Simulation summary

Within r2SCAN with HSE06 band edges, ScCo on GaSb(001) (remark: this method failed its lab check) is found to have an electron barrier of 0.17 eV and a hole barrier of 0.36 eV.
Within r2SCAN+rVV10 with HSE06 band edges, monolayer SnSe on Ru(0001) (remark: the sheet didn't stay whole; this method failed a lab check: a barrier's change between two contacts, against spectra) is found to have an electron barrier of 0.653 eV and a hole barrier of 0.892 eV.
Within r2SCAN with HSE06 band edges, WIr on an InGaP$_2$(110) substrate (remark: this method failed its lab check) is found to have an electron barrier of 0.86 eV and a hole barrier of 0.88 eV.
Within r2SCAN+rVV10 with HSE06 band edges, a film of MoGe$_2$(001) on AlInP$_2$(100) [zincblende (110)] (remark: this method failed a lab check: a barrier's change between two metals on one substrate) is found to have an electron barrier of 1.13 eV and a hole barrier of 1.05 eV.
Within r2SCAN+rVV10 with HSE06 band edges, a film of LiTl(110) on LaScO$_3$(001) (remark: this method failed a lab check: a barrier's change between two metals on one substrate) is found to have an electron barrier of 2.16 eV and a hole barrier of 3.67 eV.
WSi$_2$ on a Si(100) substrate, with segregated Sc was studied in r2SCAN with HSE06 band edges (remark: this method failed its lab check), where its electron barrier equals 0.46 eV and its hole barrier equals 0.66 eV.
Pm-3m NbIr3(100) on P4/nmm WO3(001) was studied in r2SCAN+rVV10 with HSE06 band edges (remark: this method failed a lab check: a barrier's change between two metals on one substrate), where its electron barrier equals -0.96 eV and its hole barrier equals 2.63 eV.
Within r2SCAN+rVV10 with HSE06 band edges, a film of YSb(100) on InP(110) (remark: this method failed a lab check: a barrier's change between two metals on one substrate) is found to have an electron barrier of 0.45 eV and a hole barrier of 0.94 eV.
MgB$_2$ on an α-Ga$_2$O$_3$(0001) substrate was studied in r2SCAN with HSE06 band edges (remark: this method failed its lab check), where its electron barrier equals -0.25 eV and its hole barrier equals 4.88 eV.
Within r2SCAN+rVV10 with HSE06 band edges, Ca(111) on C(001) (diamond structure) is found to have an electron barrier of 4.38 eV.
a film of SrPd$_5$(11$\bar{2}$1) on 4H SiC(10$\bar{1}$0) was studied in r2SCAN+rVV10 with HSE06 band edges (remark: this method failed a lab check: a barrier's change between two metals on one substrate), where its electron barrier equals 1.86 eV and its hole barrier equals 1.29 eV.
Within r2SCAN with HSE06 band edges, AuGa on a 4H-SiC(0001) substrate (remark: this method failed its lab check) is found to have an electron barrier of 1.41 eV and a hole barrier of 1.72 eV.
interfacial Sb occupying an Ge-or-Si site in the CoSi$_2$(001)/Si$_{0.5}$Ge$_{0.5}$(001) contact (1.62×10¹⁴ atoms/cm²) was studied in r²SCAN (remark: a nearly equal site gives another shift; an idealized interface; this method failed its lab check), where its electron barrier equals 0.07 eV and its hole barrier equals 0.53 eV.
Within r2SCAN+rVV10 with HSE06 band edges, Ru(0001) on ZnF2(100) (rutile structure) is found to have an electron barrier of 2.17 eV.
Within r2SCAN+rVV10 with HSE06 band edges, a film of TaN(10$\bar{1}$1) (P$\bar{6}$m2) on rhombohedral MoS$_2$(0001) (remark: this method failed a lab check: a barrier's change between two metals on one substrate) is found to have an electron barrier of 0.65 eV and a hole barrier of 0.76 eV.
Within r2SCAN with HSE06 band edges, TiCu$_2$Al on a SiGe(110) substrate (remark: this method failed its lab check) is found to have an electron barrier of 0.63 eV and a hole barrier of 0.40 eV.
Within r2SCAN with HSE06 band edges, V$_3$Si on a Si(111) substrate, with segregated Cl (remark: this method failed its lab check) is found to have an electron barrier of 0.43 eV and a hole barrier of 0.69 eV.
Within r2SCAN with HSE06 band edges, Ir on a BeTe(001) substrate (remark: this method failed a lab check: a barrier's change between two contacts on one III–V crystal; this method failed a lab check: a barrier's change between two nitrides or other such compounds on Si or Ge) is found to have an electron barrier of 2.18 eV and a hole barrier of 0.23 eV.
R-3m PtCoO2(01-12) on R-3m KLuS2(10-14) was studied in r2SCAN+rVV10 with HSE06 band edges (remark: this method failed a lab check: a barrier's change between two metals on one substrate), where its electron barrier equals 1.91 eV and its hole barrier equals 1.37 eV.
Within r2SCAN with HSE06 band edges, AuAl2 on Cd2SeTe(110) (remark: this method failed a lab check: a barrier's change between two contacts on one III–V crystal; this method failed a lab check: a barrier's change between two nitrides or other such compounds on Si or Ge) is found to have an electron barrier of 0.03 eV and a hole barrier of 1.07 eV.
Within r²SCAN, Ga substituting for Si at the ScSi(010)/Si(001) interface (1.69×10¹⁴ atoms/cm²) (remark: the Fermi level reaches a band edge; a lone dopant may differ; an idealized interface; this method failed its lab check) is found to have an electron barrier of 0.00 eV and a hole barrier of 0.78 eV.
1L-MoSi$_2$N$_4$ on a ZrN(100) electrode was studied in r2SCAN+rVV10 with HSE06 band edges (remark: this method failed a lab check: a barrier's change between two contacts, against spectra), where its electron barrier equals -0.101 eV and its hole barrier equals 2.478 eV.
Within r2SCAN with HSE06 band edges, RuO$_2$ on a β-Ga$_2$O$_3$(001) substrate (remark: this method failed its lab check) is found to have an electron barrier of 1.81 eV and a hole barrier of 2.38 eV.
Within r2SCAN+rVV10 with HSE06 band edges, a film of Nb$_3$Au(111) on hexagonal MoTe$_2$(0001) (remark: this method failed a lab check: a barrier's change between two metals on one substrate) is found to have an electron barrier of 0.41 eV and a hole barrier of 0.79 eV.